Simulation summary

[HSE06] Ba₂SrIn₂As₄ [C2/m]: mean shortest distance from As to any other atom = 2.659 Å
[r2SCAN] InGa₂BAs₂P₂ [Cm]: mean shortest distance from As to any other atom = 2.174 Å, mean shortest distance from P to any other atom = 2.169 Å
[HSE06] Ba₂SrIn₂AsP₃ [Cm]: mean shortest distance from As to any other atom = 2.587 Å, mean shortest distance from P to any other atom = 2.593 Å